tetragonal Cu2S by r2SCAN's bands fitted to HSE06's (with spin-orbit coupling) -> band gap used in the calculation (HSE06 with spin-orbit coupling) 1.46 eV
Y4Zr3O12 (space group P-1) by r2SCAN's bands fitted to HSE06's (with spin-orbit coupling) -> band gap used in the calculation (HSE06 with spin-orbit coupling) 5.87 eV
TiK2O3 (space group Cmcm, no. 63) by r2SCAN's bands fitted to HSE06's (with spin-orbit coupling) -> band gap used in the calculation (HSE06 with spin-orbit coupling) 5.18 eV
WCu2Se4 (space group I-42m, no. 121) by r2SCAN's bands fitted to HSE06's (with spin-orbit coupling) -> band gap used in the calculation (HSE06 with spin-orbit coupling) 1.90 eV
AgCdAlTe3 (space group Cm) by r2SCAN's bands fitted to HSE06's (with spin-orbit coupling) -> band gap used in the calculation (HSE06 with spin-orbit coupling) 1.22 eV
Ba3(BO3)P (space group P63/mmc) by r2SCAN's bands fitted to HSE06's (with spin-orbit coupling) -> band gap used in the calculation (HSE06 with spin-orbit coupling) 2.22 eV
In4AsP3 (space group Amm2, no. 38) by r2SCAN's bands fitted to HSE06's (with spin-orbit coupling) -> band gap used in the calculation (HSE06 with spin-orbit coupling) 0.99 eV
In2PbS4 (space group Pnma, no. 62) by r2SCAN's bands fitted to HSE06's (with spin-orbit coupling) -> band gap used in the calculation (HSE06 with spin-orbit coupling) 2.01 eV
Sr3AsP2 (space group P-62m) by r2SCAN's bands fitted to HSE06's (with spin-orbit coupling) -> band gap used in the calculation (HSE06 with spin-orbit coupling) 1.01 eV
ZnGa2GeN4 (space group Pmn21), temperature: 600, bands: hse06, carriers: holes, doping: 19 by r2SCAN's bands fitted to HSE06's (with spin-orbit coupling) -> band gap used in the calculation (HSE06 with spin-orbit coupling) 3.24 eV
Zn2SeS (space group P-4m2, no. 115) by r2SCAN's bands fitted to HSE06's (with spin-orbit coupling) -> band gap used in the calculation (HSE06 with spin-orbit coupling) 2.66 eV
ScCoTe (space group F-43m, no. 216) by r2SCAN's bands fitted to HSE06's (with spin-orbit coupling) -> band gap used in the calculation (HSE06 with spin-orbit coupling) 1.25 eV
Sr4TiN4 (space group P-1) by r2SCAN's bands fitted to HSE06's (with spin-orbit coupling) -> band gap used in the calculation (HSE06 with spin-orbit coupling) 1.97 eV
Ga2MgN2 (space group R-3m, no. 166) by r2SCAN's bands fitted to HSE06's (with spin-orbit coupling) -> band gap used in the calculation (HSE06 with spin-orbit coupling) 2.35 eV
wurtzstannite ZnCu2GeS4 by r2SCAN's bands fitted to HSE06's (with spin-orbit coupling) -> band gap used in the calculation (HSE06 with spin-orbit coupling) 1.76 eV
Mg2SeS (space group R-3m, no. 166), temperature: 900, bands: hse06, carriers: electrons, doping: 19 by r2SCAN's bands fitted to HSE06's (with spin-orbit coupling) -> band gap used in the calculation (HSE06 with spin-orbit coupling) 2.77 eV
CaLiN (space group Pnma, no. 62) by r2SCAN's bands fitted to HSE06's (with spin-orbit coupling) -> band gap used in the calculation (HSE06 with spin-orbit coupling) 2.43 eV
orthorhombic MgSiN2 (space group Pna21) by r2SCAN's bands fitted to HSE06's (with spin-orbit coupling) -> band gap used in the calculation (HSE06 with spin-orbit coupling) 5.56 eV
Cu2SrGeS4 (space group I-42m, no. 121) by r2SCAN's bands fitted to HSE06's (with spin-orbit coupling) -> band gap used in the calculation (HSE06 with spin-orbit coupling) 1.87 eV
GaAg2BS4 (space group I-4, no. 82) by r2SCAN's bands fitted to HSE06's (with spin-orbit coupling) -> band gap used in the calculation (HSE06 with spin-orbit coupling) 2.86 eV
ZnCu2SiTeSe3 (space group Cm, no. 8) by r2SCAN's bands fitted to HSE06's (with spin-orbit coupling) -> band gap used in the calculation (HSE06 with spin-orbit coupling) 1.31 eV
BeHgTe2 (space group I-42d, no. 122) by r2SCAN's bands fitted to HSE06's (with spin-orbit coupling) -> band gap used in the calculation (HSE06 with spin-orbit coupling) 1.61 eV
chalcopyrite GaCuTe2 by r2SCAN's bands fitted to HSE06's (with spin-orbit coupling) -> band gap used in the calculation (HSE06 with spin-orbit coupling) 1.18 eV
ZnBa2Sb2 (space group Ibam, no. 72) by r2SCAN's bands fitted to HSE06's (with spin-orbit coupling) -> band gap used in the calculation (HSE06 with spin-orbit coupling) 0.59 eV